First-principles data

The V_Mo–H complex in Mo<sub>3</sub>Si (space group Pm-3n) (H next to 3 Mo and 1 Si, including the vacancy's formation, H taken from H2 gas, removed Mo referred to the pure element) was studied in r²SCAN (remark: not checked against measurements), where its solution energy E<sub>sol</sub> excluding zero-point energy equals 2.23 eV and its dissolution energy including zero-point vibrational energy equals 2.31 eV. an O vacancy with added H near the interface of amorphous SiO2 on amorphous InGaZnO4 (2.2 Å into the amorphous InGaZnO4 from interface 1) was studied in HISS (remark: one site in one model; one charge is only metastable; the glass itself may hold the carrier; the passivant doesn't stay bonded at the defect; includes a wider rearrangement of the stack; its depth differs with its charge; the same calculation in HSE06 missed its lab check), where its (+3/+2) charge transition level above the a-InGaZnO<sub>4</sub> VBM equals 4.51 eV. Tris(acetylacetonato)ruthenium adsorbed on native oxide of tungsten, modeled as amorphous WO<sub>3</sub> with 4.1 OH per nm² (1.46 nm² cell) was studied in transition-state theory on optB88-vdW//r²SCAN+rVV10 (remark: not checked against measurements; one patch of a glass that a learned potential made), where its Arrhenius activation energy of molecular desorption at 250 °C equals 1.67 eV, its common logarithm of k<sub>des</sub> in s⁻¹ for the molecularly adsorbed species leaving intact at 150 °C equals 0.0, its common logarithm of k<sub>des</sub> in s⁻¹ for the molecularly adsorbed species leaving intact at 250 °C equals 3.8, its common logarithm of k<sub>des</sub> in s⁻¹ for the molecularly adsorbed species leaving intact at 350 °C equals 6.4 and its common logarithm of k<sub>des</sub> in s⁻¹ for the molecularly adsorbed species leaving intact at 450 °C equals 8.2. Within r²SCAN+rVV10, one HF molecule on free-standing pristine hexagonal bilayer SiO2 (remark: r2SCAN+rVV10 missed its lab check on the few such cases measured; only a gas that has settled in a well meets a barrier) is found to have a permeation transition-state energy relative to the gas phase of -0.078 eV. a-In-Ga-Zn-O (In:Ga:Zn = 2:1:2) containing an H_i defect (mean over sites) was studied in HSE06 (relaxed in HSE06) (remark: a learned potential made the glass; probably too shallow; leaves out levels buried in the valence band, so may be too shallow), where its filled Kohn-Sham defect level of H relative to the conduction band minimum (CBM) in the -1 charge state equals -1.86 eV. F on O's site in rutile GeO2 (space group P42/mnm) (charge +1, no free-carrier scattering, averaged over directions) was studied in r²SCAN + T-matrix and Boltzmann transport (remark: this method missed its lab check on dopants that give free carriers; the defect's scattering is probably a little low), where its concentration of defects at which the phonon thermal conductivity at 300 K falls by 10% equals 1.1e+20 cm^-3. the gas-phase electron-impact dissociative ionization CFI + e⁻ → F⁺ + CI + 2e⁻ was studied in r²SCAN-D4//ωB97X-D3(BJ), where its reaction threshold energy from thermochemistry at 0 K equals 22.48 eV. cubic rocksalt (B1) AlN with zinc and tantalum substituting 4.17% and 2.08% of the cations, respectively (stress-free, one quasi-random Al45Zn2TaN48 cell) was studied in GGA-PBEsol (remark: not checked against measurements), where its lattice constant a equals 4.070 Å. the gas-phase dissociative electron attachment e⁻ + iPr-fmd → CH3CHNCHNCH(CH3)2⁻ + CH3 (parent molecule: the neutral radical of the N,N'-diisopropylformamidinato ligand) was studied in PBE0-D3(BJ)//ωB97X-D3(BJ) (remark: not checked against measurements), where its reaction threshold energy from thermochemistry at 0 K equals 1.10 eV. carbon at the coincidence interface of copper (111) with silicon-terminated 3C-SiC(111) (one solute atom per 0.72 nm², matched at 13:9 surface cells, rotated by 13.9°, SiC strained by -1.4% and -1.4%) was studied in RPBE (remark: the same calculation in r2SCAN missed its lab check; an idealized interface, with no sites tried inside the SiC; the conductor would break within itself first), where its Rice-Wang change in work of separation per solute atom, solute on the Cu fracture surface (negative if embrittling) equals 0.18 eV. Within B2GP-PLYP-D3(BJ)//ωB97X-D3(BJ), the gas-phase dissociative electron attachment e⁻ + SnH3Et → SnH3⁻ + C2H5 (remark: not checked against measurements) is found to have a reaction threshold energy from thermochemistry at 0 K of 0.90 eV. Rh_2 on H-terminated Ge(100)-(2×1), one H per dimer atom (lowest form found, including any reaction with the surface) was studied in rev-vdW-DF2 (remark: the same calculation in r2SCAN+rVV10 missed its lab check; may include a change of the surface itself; it reacts with the surface, and a lower structure may well be missing), where its average adatom–adatom binding energy per atom of the cluster, isolated-adatom reference (positive = attractive) equals 0.45 eV, its E<sub>f</sub>/atom, referenced to the bulk metal equals 1.05 eV and its average energy per atom needed to remove all atoms of the cluster from the surface to vacuum as free atoms equals 5.06 eV. an isolated pair of neutral K and Cr atoms (lowest electronic state found, relative to the separate atoms) was studied in scalar-relativistic CCSD(T) (remark: not checked against measurements), where its interaction energy at a separation of 1.1 Å equals 51.49 eV, its interaction energy at a separation of 1.2 Å equals 34.98 eV, its interaction energy at a separation of 1.3 Å equals 24.61 eV, its interaction energy at a separation of 1.4 Å equals 16.62 eV, its interaction energy at a separation of 1.5 Å equals 11.36 eV and its interaction energy at a separation of 1.6 Å equals 7.821 eV. Within r²SCAN-D4/SMD//B3LYP-D4, the aqueous cleavage of the Si-N bond of Si(SiH3)2(NH2)-NHSiH3 (a cluster model of silicon-rich nitride) by acid hydrolysis with H3O⁺ (3 further explicit waters, etchant at 1 mol/L, associative path) (remark: this method missed its lab check) is found to have a Gibbs energy change ΔG for forming the prereaction complex from the separated reactants at 25 °C of -6.4 kJ mol⁻¹, a ΔG<sub>TS1</sub> referenced to the separate reactants (Si–O bond making and H transfer, T = 25 °C) of 4.9 kJ mol⁻¹, a relative Gibbs energy of intermediate 1 (adduct, 25 °C, separated reactants = 0) of 4.9 kJ mol⁻¹, a relative Gibbs energy of TS2 (2 H transfers, 25 °C, separated reactants = 0) of 12.6 kJ mol⁻¹, a Gibbs free energy of the second intermediate (adduct) relative to the separated reactants at 25 °C of -29.1 kJ mol⁻¹ and a Gibbs free energy of the product complex relative to the separated reactants at 25 °C of -30.2 kJ mol⁻¹. Within r²SCAN with semicore states, an O atom (bonded to 2 Ga and 1 Zn at 1.85 to 1.95 Å) (the higher in coupling of 2 such) in non-crystalline Ga-Zn oxide of metal composition Ga:Zn = 1:1 (defect-free, quenched sample 1) (remark: such values missed their lab check; a learned potential made the glass) is found to have an oxygen-17 quadrupolar coupling C_Q of 4.02 MHz. Within r²SCAN+rVV10, an S atom (in C2H5S; bonded to C, and to 3 W of the surface) of the adsorbed product of the step EtSH → SEt* + H* (EtSH dissociates at a bond to H) on bare (110)-oriented tungsten surface (coverage 0.88 per nm²) (remark: the product may have lower forms) is found to have a bond length d(S-C) of 1.85 Å, a d<sub>min</sub>(S_ads–W_surf) of 2.42 Å, a largest S(adsorbate)–W(surface) bond distance of 2.43 Å and a z − z(top heavy atom of the adsorbate-free surface) of 1.8 Å. rutile TiO2 with 6 Ge for Ti in 8 formula units (one quasi-random cell, stress-free, space group Imm2, the ideal rutile cell's axes a ≤ b) was studied in LDA (remark: not checked against measurements; undoped rutile TiO2 comes out much too soft; includes local shifts around the defects), where its polar displacement parallel to a averaged over titanium sites equals 0.000 Å, its average polar displacement of Ti along b equals 0.000 Å, its average polar shift of Ti in the c direction equals 0.002 Å and its ionic polarization calculated from formal charges equals 0.7 μC/cm2. Within PBE0-D3(BJ)//ωB97X-D3(BJ), the gas-phase dissociative ionization e⁻ + MoO2(NMe2) → MoO(NMe2) + O⁺ + 2 e⁻ (remark: not checked against measurements) is found to have a reaction threshold energy from thermochemistry at 0 K of 20.26 eV. Within HSE06 ΔSCF, a Hf atom (bonded to 4 O at 1.95 to 2.01 Å and 1 F at 2.30 Å; bonded to the added F; 1.4 Å into the amorphous HfO2 from the interface) at an O vacancy with added F (charge +1; 0.8 Å into the amorphous InGaZnO4 from the interface) in a stack of amorphous InGaZnO<sub>4</sub> with an amorphous HfO<sub>2</sub> overlayer (remark: atoms' shifts narrowly missed their lab check; one small model of the interface; includes a wider rearrangement of the stack; atoms move off their sites; the frozen core made Hf's shifts 21% too large in test molecules) is found to have a change in the same atom's Hf 4f binding energy on introducing the defect of 0.37 eV. Within LC-ωPBE-D3(BJ)/SMD//B3LYP-D4, aqueous Si–N bond cleavage by H2O, assisted by H<sub>3</sub>PO<sub>4</sub>, in the hydrogen-rich nitride or polysilazane cluster model SiH<sub>3</sub>-NHSiH<sub>3</sub> (3 further explicit waters, etchant at 1 mol/L, associative path) (remark: this method missed its lab check; in ωB97M-V/SMD it lies below a neighboring minimum, so is no barrier from that side) is found to have a relative Gibbs energy of TS2 (Si-N cleavage and H transfer, 25 °C, separated reactants = 0) of 16.0 kJ mol⁻¹. cyclo[C(CH(CH<sub>3</sub>)<sub>2</sub>)CH<sub>2</sub>CH<sub>2</sub>CH(CH<sub>3</sub>)CH<sub>2</sub>CH<sub>2</sub>]* → cyclo[C(CH(CH<sub>3</sub>)<sub>2</sub>)CH<sub>2</sub>CH<sub>2</sub>CH(CH<sub>3</sub>)CH<sub>2</sub>CH]* + H* on Ru(0001) was studied in RPBE//rev-vdW-DF2 (remark: not checked against measurements), where its ΔE of reaction with adsorbates at infinite separation equals -0.72 eV. Within binary-encounter-Bethe (BEB) theory on Hartree-Fock orbitals with an ωB97M-V threshold, gaseous TeBr (name: tellurium monobromide) (remark: not checked against measurements) is found to have an electron-impact ionisation rate coefficient for Maxwellian electrons at kT = 2 eV of 5.7e-16 m³/s, an electron-impact ionisation rate coefficient for Maxwellian electrons at kT = 3 eV of 3.8e-15 m³/s, an electron-impact ionisation rate coefficient for Maxwellian electrons at kT = 5 eV of 2e-14 m³/s and an electron-impact ionisation rate coefficient for Maxwellian electrons at kT = 10 eV of 8.4e-14 m³/s. NbOCl → NbCl + O (gas phase) was studied in B2GP-PLYP-D3(BJ)//ωB97X-D3(BJ) (remark: not checked against measurements), where its BDE(0 K) equals 7.73 eV. Within harmonic transition-state theory on RPBE//rev-vdW-DF2, SiH<sub>3</sub>N(CH<sub>3</sub>)<sub>2</sub>* dissociation to SiH<sub>2</sub>N(CH<sub>3</sub>)<sub>2</sub>* and H* on the Ni/Si-terminated NiSi(111) surface at a preadsorbed CH<sub>2</sub>CHCH<sub>2</sub> coverage of 1.7 nm⁻² (1.16 nm² cell) (remark: an adsorbed state may be short-lived; may be too fast, as any rise to the separated fragments isn't counted; the reactant is unbound in this method, so this means little) is found to have a base-10 logarithm of the forward reaction rate constant in s⁻¹ at 200 °C of 12.9, a base-10 logarithm of the forward reaction rate constant in s⁻¹ at 300 °C of 13.0 and a base-10 logarithm of the forward reaction rate constant in s⁻¹ at 400 °C of 13.1.